{"compound": "C54 TiGe2", "space_group": "Fddd", "method": "isotropic Eliashberg theory in PBEsol", "isotropic Eliashberg Tc [K]": 0.0}
{"compound": "Y3Cu6Sn5", "space_group": "Immm", "method": "isotropic Eliashberg theory in r²SCAN", "isotropic Eliashberg Tc [K]": 0.0}
{"compound": "ZnSm₃O", "space_group": "Cmcm", "method": "isotropic Eliashberg theory in r²SCAN", "isotropic Eliashberg Tc [K]": 1.2}
{"compound": "Ti₆C₅", "space_group": "C2/m", "method": "isotropic Eliashberg theory in r²SCAN", "isotropic Eliashberg Tc [K]": 0.0}
{"compound": "NiPdSi2", "space_group": "Pmc21", "method": "isotropic Eliashberg theory in r²SCAN", "isotropic Eliashberg Tc [K]": 0.0}
{"compound": "ZnPdZr₆", "space_group": "I4/mmm", "method": "isotropic Eliashberg theory in r²SCAN", "isotropic Eliashberg Tc [K]": 0.8}
{"compound": "Ni₄Sc₃Ge₄", "space_group": "Immm", "method": "isotropic Eliashberg theory in r²SCAN", "isotropic Eliashberg Tc [K]": 0.0}
{"compound": "Al₂Mo₃Nb₃", "space_group": "R32", "method": "isotropic Eliashberg theory in PBEsol", "isotropic Eliashberg Tc [K]": 8.5}